{"formula": "Li2MgCdHfO5", "sg": "C2", "case": "gap: HSE06, wavelength: 589, thickness: 500", "xc": "an independent-particle absorption spectrum (r2SCAN, shifted to HSE06's gap)", "calculated energy of the absorption threshold above the fundamental gap [eV]": 0.45, "refractive index at a wavelength of 589 nm": 1.93, "Δn(589 nm)": 0.024}
{"formula": "Cs5GeO3(NH)(NH2)", "sg": "C2/m", "case": "gap: HSE06, wavelength: 589, thickness: 500", "xc": "an independent-particle absorption spectrum (r2SCAN, shifted to HSE06's gap)", "calculated energy of the absorption threshold above the fundamental gap [eV]": 0.83, "refractive index at a wavelength of 589 nm": 1.79, "Δn(589 nm)": 0.050}
{"formula": "tetragonal ordered Cs2SbI0.5Br0.5Cl5", "sg": "P4/mmm", "case": "gap: HSE06, wavelength: 1064, thickness: 500", "xc": "an independent-particle absorption spectrum (r2SCAN, shifted to HSE06's gap)", "calculated energy of the absorption threshold above the fundamental gap [eV]": 0.20, "Δn(1064 nm)": 0.261}
{"formula": "V2SiO4", "sg": "Fd-3m", "case": "gap: own, wavelength: 589, thickness: 500", "xc": "r2SCAN+U", "calculated energy of the absorption threshold above the fundamental gap [eV]": 0.05, "calculated Kane energy at the minimum direct band gap [eV]": 0.39, "refractive index at a wavelength of 589 nm": 2.25, "Δn(589 nm)": 0.058}
{"formula": "orthorhombic K2SnO3", "sg": "Pnma", "case": "gap: HSE06, wavelength: 589, thickness: 500", "xc": "an independent-particle absorption spectrum (r2SCAN, shifted to HSE06's gap)", "calculated energy of the absorption threshold above the fundamental gap [eV]": 0.16, "refractive index at a wavelength of 589 nm": 1.74, "Δn(589 nm)": 0.039}
{"formula": "tetragonal Ag2CdO4", "sg": "I41/a", "case": "gap: HSE06, wavelength: 589, thickness: 500", "xc": "an independent-particle absorption spectrum (r2SCAN, shifted to HSE06's gap)", "calculated energy of the absorption threshold above the fundamental gap [eV]": 0.03, "refractive index at a wavelength of 589 nm": 3.22, "Δn(589 nm)": 0.395}
{"formula": "orthorhombic CaBe(CO3)2", "sg": "C2221", "case": "gap: HSE06, wavelength: 589, thickness: 500", "xc": "an independent-particle absorption spectrum (r2SCAN, shifted to HSE06's gap)", "calculated energy of the absorption threshold above the fundamental gap [eV]": 0.61, "refractive index at a wavelength of 589 nm": 1.53, "Δn(589 nm)": 0.084}
{"formula": "rhombohedral LaTi15O24", "sg": "R-3", "case": "gap: own, wavelength: 589, thickness: 500", "xc": "r2SCAN+U", "calculated energy of the absorption threshold above the fundamental gap [eV]": 0.10, "calculated Kane energy at the minimum direct band gap [eV]": 0.01, "refractive index at a wavelength of 589 nm": 2.11, "Δn(589 nm)": 0.034}
{"formula": "triclinic Na4CaCd3Zr2O10", "sg": "P-1", "case": "gap: HSE06, wavelength: 589, thickness: 500", "xc": "an independent-particle absorption spectrum (r2SCAN, shifted to HSE06's gap)", "calculated energy of the absorption threshold above the fundamental gap [eV]": 0.50, "refractive index at a wavelength of 589 nm": 1.96, "Δn(589 nm)": 0.079}